DFT results

RbK₂As (Fm3̄m, no. 225) / AFQMC on cohesion (against r²SCAN) / correction by AFQMC to the cohesive energy 0.00 eV per atom
NaAlSiO₄ (I4̄, no. 82) / AFQMC on cohesion (against r²SCAN) / correction by AFQMC to the cohesive energy 0.01 eV per atom
copper(I) bromide-IV (P4/nmm, no. 129) / AFQMC on cohesion (against r²SCAN+rVV10) / correction by AFQMC to the cohesive energy -0.17 eV per atom
Ca₅SiSb₂ (R3̄m, no. 166) / AFQMC on cohesion (against r²SCAN) / correction by AFQMC to the cohesive energy -0.18 eV per atom
rock-salt SrO (Fm-3m) / AFQMC on cohesion (against r²SCAN+rVV10) / correction by AFQMC to the cohesive energy -0.23 eV per atom
Cu2BeBr4 (I-42m) / AFQMC on cohesion (against r²SCAN) / correction by AFQMC to the cohesive energy 0.04 eV per atom
Ba2Ca(BO3)2 (C2/m) / AFQMC on cohesion (against r²SCAN) / correction by AFQMC to the cohesive energy -0.08 eV per atom
CaBe₂As₂ (P3̄m1, no. 164) / AFQMC on cohesion (against r²SCAN+rVV10) / correction by AFQMC to the cohesive energy -0.29 eV per atom
KPN2 (I-42d) / AFQMC on cohesion (against r²SCAN) / correction by AFQMC to the cohesive energy 0.02 eV per atom
NaTlO₂ (I4₁/amd, no. 141) / AFQMC on cohesion (against r²SCAN) / correction by AFQMC to the cohesive energy 0.02 eV per atom
LiSiBO₄ (I4̄, no. 82) / AFQMC on cohesion (against r²SCAN) / correction by AFQMC to the cohesive energy 0.01 eV per atom
γ-tin nitride / AFQMC on cohesion (against r²SCAN) / correction by AFQMC to the cohesive energy 0.13 eV per atom
NaAsTeO₆ (P312, no. 149) / AFQMC on cohesion (against r²SCAN) / correction by AFQMC to the cohesive energy 0.00 eV per atom
PbGe(AsO4)2 (C2/m) / AFQMC on cohesion (against r²SCAN) / correction by AFQMC to the cohesive energy 0.06 eV per atom
Ba₂AsCl (R3̄m, no. 166) / AFQMC on cohesion (against r²SCAN+rVV10) / correction by AFQMC to the cohesive energy -0.26 eV per atom
LiSrN (P4₂/mmc, no. 131) / AFQMC on cohesion (against r²SCAN) / correction by AFQMC to the cohesive energy -0.04 eV per atom
CsNa2Sb (Fm-3m) / AFQMC on cohesion (against r²SCAN+rVV10) / correction by AFQMC to the cohesive energy -0.03 eV per atom
RbLiSe (P4/nmm) / AFQMC on cohesion (against r²SCAN+rVV10) / correction by AFQMC to the cohesive energy -0.02 eV per atom
CsTlO₂ (R3̄m, no. 166) / AFQMC on cohesion (against r²SCAN+rVV10) / correction by AFQMC to the cohesive energy -0.11 eV per atom
BrF5 (I4) / AFQMC on cohesion (against r²SCAN+rVV10) / correction by AFQMC to the cohesive energy -0.24 eV per atom
GeTeSe (I2₁2₁2₁, no. 24) / AFQMC on cohesion (against r²SCAN+rVV10) / correction by AFQMC to the cohesive energy -0.08 eV per atom
hexagonal beryllium nitride / AFQMC on cohesion (against r²SCAN+rVV10) / correction by AFQMC to the cohesive energy -0.23 eV per atom
anti-Ruddlesden-Popper Ba₄Sb₂O (I4/mmm, no. 139) / AFQMC on cohesion (against r²SCAN+rVV10) / correction by AFQMC to the cohesive energy -0.29 eV per atom
rorisite (calcium fluorochloride) (P4/nmm, no. 129) / AFQMC on cohesion (against r²SCAN) / correction by AFQMC to the cohesive energy -0.07 eV per atom